Computed values

DyCuSn in P6₃mc, No. 186, neutral vacant tin site (Va(Sn)), Sn-rich
functional: r2SCAN meta-GGA
unrelaxed formation energy: 3.98 eV